CoFe₄Ni₁₁ (P4/mmm, #123) by SOGGA (remark: doubtful: it includes the strain energy of another functional's geometry) -> formation energy -0.1 eV per atom